DFT results

When Ga$_{5}$Mg$_{7}$ in C2/m is calculated with r²SCAN, the volume is 20 Å³ per atom. When C$_{18}$H$_{14}$N$_{2}$O$_{3}$ in P-1 is calculated with r2SCAN+rVV10, the volume is 9 Å³ per atom. When MoNbSe$_{4}$ in P-6m2 is calculated with r2SCAN+rVV10, the volume is 22 Å³ per atom. When K2SnO2 in P212121 is calculated with r²SCAN, the volume is 22 Å³ per atom. When GaKAsH in P3m1 is calculated with r²SCAN, the volume is 21 Å³ per atom. We ran r²SCAN on Au$_{2}$Pd$_{4}$Mn in P1 and found that its volume is 16 Å³ per atom. When Au$_{5}$Ag$_{2}$Pt$_{2}$ in P-1 is calculated with r²SCAN, the volume is 17 Å³ per atom. We ran r2SCAN+rVV10 on Ba$_{3}$Ge$_{2}$As$_{4}$ in C2/c and found that its volume is 31 Å³ per atom.